Simulation summary

PBEsol+SOC gives NiAs-type PdSb an electron phonon coupling lambda of 0.53, a three lowest branches share of lambda of 59 %, a superconducting temperature of 0.88 K, a superconducting temperature anisotropic of 1.0 K, a superconducting temperature by McMillan's formula of 1.0 K and a superconducting temperature by Allen and Dynes formula of 1.0 K. When PdSb (P63/mmc) is measured, the superconducting temperature is 1.5 K (B8_1).

PBEsol+SOC predicts that V₂WMo₂ in R3̄m has an electron phonon coupling lambda of 0.25, a three lowest branches share of lambda of 22 %, a superconducting temperature of 0.00 K, a superconducting temperature anisotropic of 0.00 K, a Sommerfeld coefficient with phonon enhancement of 8.5 mJ/(K² mol of formula units) and a states of both spins at Fermi level of 0.58 per eV per atom.